DFT results

With HSE12s, we obtain for a substitutional Ge impurity at the As site (Ge_As) in Ru₂BaAsP (I4mm, #107) (1 in 5) an average DOS within approximately ±0.4 eV of the Fermi level of 0.258 states/eV per atom.

With HSE06, we obtain for P substituting for N in Zr2InN (P63/mmc) (12.5% P) an average DOS within approximately ±0.4 eV of the Fermi level of 0.335 states/eV per atom.